[r2SCAN+SOC] hexagonal Co₄PdCu in P-6: net magnetization = 1.28 μB/atom
[B3PW91] monoclinic W₂Mo₂Se₃Te₅ in Cm, under 2 GPa pressure: calculated smallest valence-to-conduction band gap at the same k-point = 1.858 eV
[hybrid DFT (HSE06)] cubic RhPtAgAl in F-43m, under 10 GPa pressure: cell volume per atom = 14.3 Å^3/atom
[AK13] Na2SrCdSb2 in P-4m2: me* = 0.25 mₑ